Simulation summary

Crystal & Case & Functional & As-P distance at the transition state (a bond that the reaction forms) [Å] & C-In distance at the transition state (a bond that the reaction forms) [Å] & As-C distance at the transition state (a bond that the reaction breaks) [Å] & Lower bound on the transition state's imaginary frequency [cm-1] \\
\hline
clean mixed-dimer InP(001)-2×4 & reaction As(CH3)3(g) → As(CH3)2* + CH3* (dissociative adsorption; As(CH3)2 goes to the P atom and CH3 to the In atom) at the two atoms of one dimer (bare In and bare P), 2.77 nm² cell & r²SCAN+rVV10 & 2.71 & 2.78 & 2.27 & 211 \\